Computed values

| formula | case | functional | total magnetic moment per cell [μB] | maximum spin magnetic moment on a single atom [μB] |
|---|---|---|---|---|
| ScPS₄ | substitutional Pb impurity at the Sc site (PbSc) in a sheet, 1 in 6 | LDA | 0.999 | 0.183 |